trigonal ordered Hf₀.₂₅Ti₀.₇₅Zn₂ in P3m1, neutral Ti vacancy (V_Ti) (next to 4 Ti and 12 Zn), 36-atom cell by PBEsol → near-Fermi-level density of states (DOS, window half-width ≈ 0.4 eV) 0.726 states/eV per atom, spin polarization ratio near the Fermi energy -8.39 %, net μ_spin per cell 10.52 μB, maximum atom-resolved spin moment 1.083 μB
La2FeZnO6 in R-3 by WC (remark: doubtful: the result may owe much to the strain of another method's geometry) → near-Fermi-level density of states (DOS, window half-width ≈ 0.4 eV) 0.419 states/eV per atom, spin polarization ratio near the Fermi energy -83.13 %, maximum atom-resolved spin moment 1.805 μB
Mo2FeB2 in P4/mbm, C substituting for B, 1 in 12 by r²SCAN → near-Fermi-level density of states (DOS, window half-width ≈ 0.4 eV) 0.486 states/eV per atom, spin polarization ratio near the Fermi energy 3.77 %, net μ_spin per cell 14.26 μB, maximum atom-resolved spin moment 2.238 μB
YUO4 in I41/amd, neutral Li interstitial, 24-atom cell by r²SCAN (remark: doubtful) → near-Fermi-level density of states (DOS, window half-width ≈ 0.4 eV) 0.284 states/eV per atom, spin polarization ratio near the Fermi energy 99.57 %
CaFe4Sb12 in Im-3, neutral Ca interstitial, 34-atom cell by r²SCAN (remark: doubtful) → near-Fermi-level density of states (DOS, window half-width ≈ 0.4 eV) 0.372 states/eV per atom, spin polarization ratio near the Fermi energy 7.44 %, net μ_spin per cell 0.769 μB, maximum atom-resolved spin moment 1.164 μB
tetragonal AgCuPt₄ in I4̄m2 by HSEsol+SOC (remark: doubtful) → near-Fermi-level density of states (DOS, window half-width ≈ 0.4 eV) 0.319 states/eV per atom
orthorhombic Ag₂PO₄ in Fddd by LDA → near-Fermi-level density of states (DOS, window half-width ≈ 0.4 eV) 0.340 states/eV per atom
orthorhombic In₃Ag₁₃ in Amm2, Hg at the In position (Hg_In) (next to 11 Ag and 1 In), 1 in 6 by HSE06 (remark: doubtful) → near-Fermi-level density of states (DOS, window half-width ≈ 0.4 eV) 0.229 states/eV per atom
4H-Ag in P63/mmc, Ni substituting for Ag (site 1 of 2), 1 in 36 by PBEsol → near-Fermi-level density of states (DOS, window half-width ≈ 0.4 eV) 0.299 states/eV per atom
Ca6MgGa in C2/m, Zn substituting for Ga, 1 in 4 by HSE12s → near-Fermi-level density of states (DOS, window half-width ≈ 0.4 eV) 0.712 states/eV per atom
hexagonal Co₃RuLa₂ in P6₃/mmc, Ir at the Ru position (Ir_Ru), 1 in 6 by vdW-DF2 → near-Fermi-level density of states (DOS, window half-width ≈ 0.4 eV) 1.561 states/eV per atom
tetragonal SrGe₃ in I4/mmm, Si at the Ge position (Si_Ge) (site 2 of 2), 1 in 24 by HISS → near-Fermi-level density of states (DOS, window half-width ≈ 0.4 eV) 0.305 states/eV per atom
rhombohedral AlTa₂C in R3m, neutral H in an interstitial position (Hᵢ), 28-atom cell by PBEsol → near-Fermi-level density of states (DOS, window half-width ≈ 0.4 eV) 0.309 states/eV per atom
monoclinic Pd₂Sc₃Ge₄ in C2/m, As at the Ge position (As_Ge) (9-fold site), 1 in 12 by r2SCAN+D3(BJ) → near-Fermi-level density of states (DOS, window half-width ≈ 0.4 eV) 0.326 states/eV per atom
γ-Fe, substitutional Pt impurity (Pt_Fe), 1 in 27 by HSE06 → near-Fermi-level density of states (DOS, window half-width ≈ 0.4 eV) 0.535 states/eV per atom, spin polarization ratio near the Fermi energy -58.30 %, net μ_spin per cell 78.67 μB, maximum atom-resolved spin moment 3.161 μB
tetragonal Al₂CuMo₅ in P4̄m2 by BEEF-vdW → near-Fermi-level density of states (DOS, window half-width ≈ 0.4 eV) 0.641 states/eV per atom